Calculated properties

Q: What does r²SCAN give for Cu2MnSiSe4 (#31) (T/K = 300)?
A: The phonon frequency below which 50% of the heat is carried is 30 cm⁻¹ and the phonon frequency below which 90% of the heat is carried is 66 cm⁻¹.

Q: What does r²SCAN give for Sr2RuH6 (#225) (T/K = 300)?
A: The phonon frequency below which 50% of the heat is carried is 83 cm⁻¹ and the phonon frequency below which 90% of the heat is carried is 136 cm⁻¹.

Q: What does r²SCAN give for inverse Heusler Fe2CoGe (T/K = 300)?
A: The phonon frequency below which 50% of the heat is carried is 142 cm⁻¹ and the phonon frequency below which 90% of the heat is carried is 231 cm⁻¹.

Q: What does r²SCAN give for Ti2AlC MAX phase (#194) (T/K = 300)?
A: The phonon frequency below which 50% of the heat is carried is 165 cm⁻¹ and the phonon frequency below which 90% of the heat is carried is 254 cm⁻¹.

Task: estimate the r²SCAN result for Ba3GaN3 (#176) (T/K = 300).
Answer: phonon frequency below which 50% of the heat is carried 37 cm⁻¹ and phonon frequency below which 90% of the heat is carried 182 cm⁻¹

Q: What does r²SCAN give for BaTm2O4 (#62) (T/K = 600)?
A: The phonon frequency below which 50% of the heat is carried is 58 cm⁻¹ and the phonon frequency below which 90% of the heat is carried is 138 cm⁻¹.

Task: estimate the r²SCAN result for Mg3CrN4 (Pmn21) (at 600 K).
Answer: phonon frequency below which 50% of the heat is carried 96 cm⁻¹ and phonon frequency below which 90% of the heat is carried 235 cm⁻¹

Q: What does r²SCAN+U give for ScGa2MoO6 (#15) (T/K = 300)?
A: The phonon frequency below which 50% of the heat is carried is 68 cm⁻¹ and the phonon frequency below which 90% of the heat is carried is 164 cm⁻¹.

Task: estimate the r²SCAN+U result for InWO4 (#65) (T/K = 300).
Answer: phonon frequency below which 50% of the heat is carried 90 cm⁻¹ and phonon frequency below which 90% of the heat is carried 217 cm⁻¹

Task: estimate the r²SCAN result for YbBO3 (R-3c) (at 300 K).
Answer: phonon frequency below which 50% of the heat is carried 58 cm⁻¹ and phonon frequency below which 90% of the heat is carried 151 cm⁻¹

Task: estimate the r²SCAN+rVV10 result for Mg3MnSe4 (#31) (T/K = 300).
Answer: phonon frequency below which 50% of the heat is carried 40 cm⁻¹ and phonon frequency below which 90% of the heat is carried 93 cm⁻¹

Q: What does r²SCAN give for GaSbO4 (#109) (T/K = 600)?
A: The phonon frequency below which 50% of the heat is carried is 97 cm⁻¹ and the phonon frequency below which 90% of the heat is carried is 230 cm⁻¹.

Q: What does r²SCAN+rVV10 give for A7 P (T/K = 600)?
A: The phonon frequency below which 50% of the heat is carried is 145 cm⁻¹ and the phonon frequency below which 90% of the heat is carried is 243 cm⁻¹.

Q: What does r²SCAN+rVV10 give for Cs2ZrSe3 (#63) (T/K = 300)?
A: The phonon frequency below which 50% of the heat is carried is 107 cm⁻¹ and the phonon frequency below which 90% of the heat is carried is 228 cm⁻¹.

Task: estimate the r²SCAN result for PdP2O7 (#14) (T/K = 300).
Answer: phonon frequency below which 50% of the heat is carried 57 cm⁻¹ and phonon frequency below which 90% of the heat is carried 154 cm⁻¹

Task: estimate the r²SCAN+rVV10 result for Tl2PbHfS4 (#15) (T/K = 300).
Answer: phonon frequency below which 50% of the heat is carried 24 cm⁻¹ and phonon frequency below which 90% of the heat is carried 90 cm⁻¹